Compound; Space group; Case; Functional; Remark; Result
TiOs2Si; Fm-3m; -; PET-MAD-S 1.6 (machine-learned potential); without LO-TO splitting; highest phonon wavenumber at q = 0 (without LO–TO splitting) 307 cm-1
AuCrO2; P63/mmc; -; r²SCAN; not the ground state; enthalpy of formation -1.59 eV per atom
cubic dititanium carbide; -; -; PET-OMAD-S (machine-learned potential); -; enthalpy of formation -0.72 eV per atom
Ta2WNi; P4/mmm; -; MS0; -; enthalpy of formation -0.08 eV per atom
sodium niobium oxide; P4mm; -; GGA-PBEsol; without LO-TO splitting; highest phonon wavenumber at q = 0 (without LO–TO splitting) 644 cm-1
B2Al4AsSb5; P3m1; -; PET-OMat-S (machine-learned potential); without LO-TO splitting; highest phonon wavenumber at q = 0 (without LO–TO splitting) 532 cm-1
barium phosphide; P-3m1; -; GGA-PBEsol; -; bulk modulus B_0 37 GPa
ordered ZnS0.2Se0.6Te0.2; R3m; -; DD-r²SCANH; -; calculated band-gap energy 1.71 eV
ordered Mg0.2Hg0.8S0.2Se0.2Te0.6; Cm; -; r²SCAN+D3(BJ)-ATM; -; average volume per atom 31.0 A^3/atom
BaAgN2; P4/mmm; -; GGA-PBEsol; -; enthalpy of formation 0.57 eV per atom
MgB2C2; I4/mcm; -; r²SCAN; -; "D_calc 2.551 g/cm^3; average nearest-neighbor distance 1.718 Å; unit-cell edge length a 5.265 Å; c 6.570 Å; mean distance d_avg of the 16 nearest atoms from the Mg site 2.596 Å"
VInSbF6; P3; -; PBEsol+DMFT; -; "maximum dynamically screened moment of a d shell in the paramagnetic state 2.974 Bohr magnetons; highest instantaneous on-site magnetic moment of the d electrons 3.006 Bohr magnetons"
KAg3TiSe4; P-43m; -; GGA-PBEsol; -; "hole eff. mass (directional harmonic avg.) 0.591 m₀; second-order elastic constant C11 52.80 GPa; second-order elastic constant C12 27.49 GPa; second-order elastic constant C44 -0.06 GPa; VRH shear modulus G 2.97 GPa"
ordered Sn0.4Ge0.2Si0.4; R-3m; +1.6% biaxial (0001) strain at constant perpendicular cell length; mBEEF; -; mean density of states in a window of roughly ±0.2 eV centred on E_F 0.063 states/eV per atom
Ti2Pt; I4/mmm; -; EAM (force field); without LO-TO splitting; highest phonon wavenumber at q = 0 (without LO–TO splitting) 262 cm-1
Y3PdAg2; P4/mmm; under an applied pressure of 0.5 GPa; r²SCAN-L; -; average volume per atom 23.0 A^3/atom